DFT results

When monoclinic Rb₃FeO₃ (space group C2/m) is calculated with r2SCAN+U, the net moment is 0.00 μB/atom.
We ran r2SCAN+U on monoclinic MnPtAsO₆ (space group C2/c) and found that its net moment is 0.44 μB/atom.
We ran DFT (r2SCAN) on hexagonal CaFeOS (space group P6₃mc) and found that its net moment is 0.00 μB/atom.
When orthorhombic Mn₃O₂(BO₃) (space group Pbam) is calculated with r2SCAN+U, the net moment is 0.00 μB/atom.
We ran r2SCAN+U on orthorhombic MgNiSnO₄ (space group Imma) and found that its net moment is 0.00 μB/atom.
We ran r2SCAN+rVV10 on TlGdS2 (space group R-3m) and found that its net moment is 0.00 μB/atom.
We ran r2SCAN+U on MgMn(CO3)2 (space group R-3) and found that its net moment is 0.00 μB/atom.
We ran DFT (r2SCAN) on Ca4Ir6O19 (space group I23) and found that its net moment is 0.00 μB/atom.
We ran r2SCAN+U on Sr₃Cr₂Ge₃O₁₂ garnet and found that its net moment is 0.00 μB/atom.
We ran DFT (r2SCAN) on ScRh3O6 (space group Cmmm) and found that its net moment is 0.00 μB/atom.
When Na2Ni3(PO4)2(OH)2 (space group C2/m) is calculated with r2SCAN+U, the net moment is 0.00 μB/atom.
When monoclinic (O₂)SnF₅ (space group C2) is calculated with r2SCAN+rVV10, the net moment is 0.12 μB/atom.
When CdI2-type vanadium diiodide (space group P3̄m1) is calculated with r2SCAN+U+rVV10, the net moment is 0.00 μB/atom.
When orthorhombic CaFe₂O₄ (calcium ferrite) (space group Pnma) is calculated with r2SCAN+U, the net moment is 0.00 μB/atom.
We ran r2SCAN+rVV10 on MnInAlSe4 (space group I-4) and found that its net moment is 0.00 μB/atom.
When monoclinic ZnMnF₄ (space group P2₁/c) is calculated with r2SCAN+U, the net moment is 0.00 μB/atom.